1. F_i in a-In-Ga-Zn-O (In:Ga:Zn = 1:1:2): r2SCAN (remark: a learned potential made the glass; not checked against measurements; a lower hop is often missed; one hop doesn't show how mobile it is) standard deviation over sites of the lowest single-hop barrier (charge -1, F moves to another place) 0.31 eV
2. O at an interstitial site in low-density amorphous InGaZnO4, ρ = 5.24 g cm⁻³: HSE06 (relaxed in HSE06) (remark: a learned potential made the glass; not checked against measurements; it may sooner change its charge at most sites; a lower hop is often missed) standard deviation over sites of the lowest single-hop barrier (charge 0, the O-O bond passes to another pair of O) 0.27 eV
3. V_O+H complex in a-SnZnO with Sn:Zn = 1:1: HSE06 (relaxed in HSE06) (remark: a learned potential made the glass; not checked against measurements; in r2SCAN it would probably ionise first at some sites) standard deviation over sites of the lowest single-hop barrier (charge +1, from H on metal to a hydroxyl) 0.37 eV
4. hydrogen interstitial (H_i) in amorphous SnO2: HSE06 (relaxed in HSE06) (remark: a learned potential made the glass; not checked against measurements) standard deviation over sites of the lowest single-hop barrier (charge +1, the proton moves to another O) 0.31 eV
5. O vacancy that has trapped two H in amorphous In–Ga–Zn oxide of composition In:Ga:Zn = 1:3:6: HSE06 (remark: a learned potential made the glass; not checked against measurements; a larger cell would probably lower r2SCAN's barrier at some sites) standard deviation over sites of the lowest single-hop barrier (charge 0, from two H on metals to H2) 0.36 eV
6. O_i in a-In-Ga-Zn-O (In:Ga:Zn = 4:2:3): HSE06 (relaxed in HSE06) (remark: a learned potential made the glass; not checked against measurements; it may sooner change its charge at some sites; a lower hop is often missed; the sites that gave a value needn't be typical) standard deviation over sites of the lowest single-hop barrier (charge -2, the spare oxide ion moves on) 0.32 eV
7. H_i in a-In-Sn-Zn-O (In:Sn:Zn = 1:1:1): HSE06 (relaxed in HSE06) (remark: a learned potential made the glass; not checked against measurements; in r2SCAN it would probably ionise first at some sites; a larger cell would probably lower r2SCAN's barrier at some sites) standard deviation over sites of the lowest single-hop barrier (charge -1, H moves among the metals) 0.52 eV
8. an O vacancy holding one H in amorphous Al-Sn-Zn oxide (Al:Sn:Zn = 1:2:4): DD-PBE0 (remark: a learned potential made the glass; not checked against measurements) standard deviation over sites of the lowest single-hop barrier (charge +1, from H on metal to a hydroxyl) 0.37 eV, standard deviation over sites of the lowest single-hop barrier (charge +1, H moves among the metals) 0.68 eV
9. F_i in a-In-Ga-Zn-O (In:Ga:Zn = 4:1:1): HSE06 (relaxed in HSE06) (remark: a learned potential made the glass; not checked against measurements; a lower hop is often missed; one hop doesn't show how mobile it is) standard deviation over sites of the lowest single-hop barrier (charge -1, F moves to another place) 0.45 eV
10. fluorine interstitial (F_i) in amorphous Ga2O3: DD-PBE0 (remark: a learned potential made the glass; not checked against measurements; a lower hop is often missed; one hop doesn't show how mobile it is) standard deviation over sites of the lowest single-hop barrier (charge -1, F moves to another place) 0.46 eV
11. substitutional Cl on the O site in amorphous In-Ga-O (In:Ga = 3:1): HISS (remark: a learned potential made the glass; not checked against measurements; a lower hop is often missed; one hop doesn't show how mobile it is) standard deviation over sites of the lowest single-hop barrier (charge +1, Cl moves to another place) 0.54 eV
12. one Cl atom replacing one O atom in amorphous In-Ga-Zn oxide (In:Ga:Zn atomic ratio 5:1:3): r2SCAN (remark: a learned potential made the glass; not checked against measurements; a lower hop is often missed; one hop doesn't show how mobile it is) standard deviation over sites of the lowest single-hop barrier (charge +1, Cl moves to another place) 0.63 eV
13. an O vacancy holding two H in amorphous In-Ga oxide (In:Ga = 1:5): HISS (remark: a learned potential made the glass; not checked against measurements) standard deviation over sites of the lowest single-hop barrier (charge 0, from two H on metals to one H on metal and a hydroxyl) 0.25 eV
14. missing oxygen atom in amorphous In-Nb oxide with an In-to-Nb atomic ratio of 5:1: r2SCAN (remark: a learned potential made the glass; not checked against measurements) standard deviation over sites of the lowest single-hop barrier (charge +2, the vacancy moves) 0.20 eV
15. missing oxygen atom in amorphous In-Y oxide with an In-to-Y atomic ratio of 5:1: HSE06 (relaxed in HSE06) (remark: a learned potential made the glass; not checked against measurements) standard deviation over sites of the lowest single-hop barrier (charge +2, the vacancy moves) 0.40 eV
16. Cl_i in a-In-Ga-Zn-O (In:Ga:Zn = 2:1:1): DD-PBE0 (remark: a learned potential made the glass; not checked against measurements; a lower hop is often missed; one hop doesn't show how mobile it is; the sites that gave a value needn't be typical) standard deviation over sites of the lowest single-hop barrier (charge -1, Cl moves to another place) 0.51 eV